CaSiF6 in R-3 | derived from diffusion Monte Carlo on cohesion (with LDA's fixed nodes) and from the RPA on formation and cohesion (on r2SCAN's orbitals) | shortfall of the RPA's cohesive energy: 0.28 eV per atom
cubic SrF2 in Fm-3m | derived from diffusion Monte Carlo on cohesion (with LDA's fixed nodes) and from the RPA on formation and cohesion (on r2SCAN's orbitals) | shortfall of the RPA's cohesive energy: 0.25 eV per atom
SbO(PO4) in C2/c | derived from diffusion Monte Carlo on cohesion (with LDA's fixed nodes) and from the RPA on formation and cohesion (on r2SCAN's orbitals) | shortfall of the RPA's cohesive energy: 0.32 eV per atom
BaBeSiO4 in P63 | derived from diffusion Monte Carlo on cohesion (with LDA's fixed nodes) and from the RPA on formation and cohesion (on r2SCAN's orbitals) | shortfall of the RPA's cohesive energy: 0.28 eV per atom
cristobalite-type BAsO4 in I-4 | derived from diffusion Monte Carlo on cohesion (with LDA's fixed nodes) and from the RPA on formation and cohesion (on r2SCAN's orbitals) | shortfall of the RPA's cohesive energy: 0.33 eV per atom
Sb2B9N9 in P321 | derived from diffusion Monte Carlo on cohesion (with LDA's fixed nodes) and from the RPA on formation and cohesion (on r2SCAN's orbitals) | shortfall of the RPA's cohesive energy: 0.30 eV per atom
AlAsO4 in Cmmm | derived from diffusion Monte Carlo on cohesion (with LDA's fixed nodes) and from the RPA on formation and cohesion (on r2SCAN's orbitals) | shortfall of the RPA's cohesive energy: 0.22 eV per atom
SrAl2Sb2O7 in R32 | derived from diffusion Monte Carlo on cohesion (with LDA's fixed nodes) and from the RPA on formation and cohesion (on r2SCAN's orbitals) | shortfall of the RPA's cohesive energy: 0.26 eV per atom
MgB2C3 in C2/c | derived from diffusion Monte Carlo on cohesion (with LDA's fixed nodes) and from the RPA on formation and cohesion (on r2SCAN's orbitals) | shortfall of the RPA's cohesive energy: 0.39 eV per atom
NaLi2B3C3 in Pnma | derived from diffusion Monte Carlo on cohesion (with LDA's fixed nodes) and from the RPA on formation and cohesion (on r2SCAN's orbitals) | shortfall of the RPA's cohesive energy: 0.31 eV per atom
rhombohedral Al4C3 in R-3m | derived from diffusion Monte Carlo on cohesion (with LDA's fixed nodes) and from the RPA on formation and cohesion (on r2SCAN's orbitals) | shortfall of the RPA's cohesive energy: 0.34 eV per atom
ordered MgTe0.25Se0.75 in R3m | derived from diffusion Monte Carlo on cohesion (with LDA's fixed nodes) and from the RPA on formation and cohesion (on r2SCAN's orbitals) | shortfall of the RPA's cohesive energy: 0.21 eV per atom